Computed values

- tetragonal BiTeS2O (P4/nmm), (101) surface plane, 11.3 Å film: HSE06 (remark: doubtful: it includes the strain energy of another functional's geometry) surface energy 0.29 J/m^2
- monoclinic V3Ti2C4 (C2/m), (001) surface plane, 19.0 Å film: vdW-DF3-opt1 (remark: doubtful: it includes the strain energy of another functional's geometry) surface energy 2.56 J/m^2
- tetragonal Al4CuNi5 (P4/mmm), (101) surface plane, 11.3 Å film: MACE-MPA-0 (machine-learned potential) surface energy 2.33 J/m^2
- CaAu4Ag2 (I4/mmm), neutral Ag interstitial, 28-atom cell: r2SCAN+D3(BJ) density of electronic states g(E) within roughly 0.4 eV on either side of the Fermi level 0.284 states/eV per atom
- monoclinic SnPb3Se2Te2 (Cm): LDA (remark: doubtful) electron band mass 0.22 m0
- monoclinic Sr5BaO6 (C2/m): r²SCAN lattice parameter a 6.414 Å, unit-cell parameter b 11.11 Å, lattice constant c 6.406 Å
- trigonal CuNb2CS2 (P3m1), Ta replacing Nb (TaNb) (3-fold site), 1 in 8: r2SCAN+SOC substitution energy E_sub 0.14 eV
- Tl2Se2O5 (P1), neutral Tl vacancy (5-fold site), 27-atom cell, from the pure elements: HSE06 defect formation enthalpy ΔH_f 2.57 eV
- V2Mo2C3 (C2/m), (001) surface, 5.1 Å film: r²SCAN density of electronic states g(E) within roughly 0.2 eV on either side of the Fermi level 0.539 states/eV per atom
- D022 Al3Ta, Ni replacing Ta (NiTa), 1 in 9: AM05 (remark: doubtful: it includes the strain energy of another functional's geometry) substitution energy E_sub 0.89 eV
- monoclinic ZnS (Cm), Si replacing Zn (SiZn) (site 2 of 5), 1 in 15: DD-r2SCANH computed largest energy gap near the Fermi level 2.410 eV, computed energy gap between occupied and unoccupied states 2.410 eV; vs experiment: undoped ZnS (β, zincblende, F-43m): band gap = 3.84 eV
- trigonal Mo4S2SeTe5 (P3m1), P replacing S (PS) (site 2 of 2), 1 in 6: r2SCAN+rVV10 substitution energy E_sub 1.27 eV
- Ta5VMo4 (P4/mmm), (101) surface, 9.4 Å film: r²SCAN average nearest-neighbor distance ⟨d_NN⟩ 2.658 Å, slab thickness d between the centres of the outermost atoms 8.522 Å, min. internuclear distance 2.476 Å
- Sr2Cu, (110) film, about 8 Å thick, with Pd for the outermost Cu: HSE06 computed band-gap energy 0.00 eV
- NaLa2RuO6 (P21/c), Ba substituting for La, 1 in 8: r2SCAN+D3(BJ) (remark: not the ground state) total magnetic moment per cell 11 μB, maximum site-projected spin moment 1.681 μB
- monoclinic Zn5CuHf6 (C2/m), neutral Hf vacancy (VHf) (next to 1 Cu and 7 Zn), 24-atom cell, from the pure elements: SevenNet-0 (machine-learned potential) defect formation enthalpy ΔH_f 1.58 eV
- monoclinic Cu2NiTi (P21/m): MS0 (remark: doubtful: it includes the strain energy of another functional's geometry) heat of formation -0.17 eV/atom
- Sc2SeS (R3m), (11-20) surface, 9.1 Å film: PBEsol surface energy 1.26 J/m^2
- rhombohedral CrLaAs2 (R-3m): HSEsol density of electronic states g(E) within roughly 0.2 eV on either side of the Fermi level 0.070 states/eV per atom, spin polarization around the Fermi energy -28.39 %, maximum site-projected spin moment 3.384 μB
- trigonal Ti2HfBa3O9 (P-3m1), neutral Ti vacancy (VTi), 30-atom cell, from the pure elements: PBEsol defect formation enthalpy ΔH_f 15.56 eV
- rhombohedral BiY3O6 (R-3), Ge replacing Bi (GeBi) (site 2 of 2), 1 in 4: LDA computed largest energy gap near the Fermi level 1.313 eV, computed energy gap between occupied and unoccupied states 0.285 eV
- monoclinic VAgSrTe3 (P21/m): PBEsol+SOC density of electronic states g(E) within roughly 0.4 eV on either side of the Fermi level 0.560 states/eV per atom, maximum site-projected spin moment 2.153 μB, maximum absolute local orbital moment 0.041 μB
- rhombohedral Au6MgBa2Si (R-3m): HSE06 (remark: doubtful: it includes the strain energy of another functional's geometry) heat of formation -0.52 eV/atom
- PdF4 (I41md), Ir substituting for Pd, 1 in 8: r²SCAN (remark: doubtful: two programs disagree under PBEsol) substitution energy E_sub -1.26 eV
- Ce6Ge3Br4Cl2 (C2/m): rev-vdW-DF2+SOC maximum site-projected spin moment 0.775 μB, maximum absolute local orbital moment 0.665 μB, ΔE_mix vs. P-3m1 Ce2GeBr2 and P-3m1 Ce2GeCl2 2.502 meV/atom
- double perovskite La2LiSbO6, (010) surface plane, 8.6 Å film: HSEsol+SOC computed direct band gap 4.030 eV
- hexagonal VMo2WTe8 (P-6m2), Sb replacing W (Sb_W), 1 in 4: r2SCAN+rVV10 (remark: doubtful) substitution energy E_sub 2.63 eV
- ScPtIn2 (I4/mmm), (100) surface, 9.0 Å film: PBEsol (remark: doubtful) density of electronic states g(E) within roughly 0.2 eV on either side of the Fermi level 0.543 states/eV per atom
- orthorhombic CuIr4Ca2Ge3 (C222): mBEEF density of electronic states g(E) within roughly 0.4 eV on either side of the Fermi level 0.377 states/eV per atom
- tetragonal CuBa2Si2O7 (P-421m), Bi replacing Si (BiSi), 1 in 8: r²SCAN lattice parameter a 8.377 Å, lattice constant c 5.364 Å, mean dopant–neighbour distance over the 4 closest atoms 2.097 Å, ΔV_atom/V_atom 2.712 %
- tetragonal VNbO5 (P4/nmm), neutral O vacancy (Vac_O) (next to 1 Nb), 28-atom cell: HSE06 computed largest energy gap near the Fermi level 2.990 eV, computed energy gap between occupied and unoccupied states 0.000 eV
- Ir2Mg2Sr, slab model of the (100) surface, about 11 Å thick (on the ordered crystal's own axes): HISS work function Φ 3.82 eV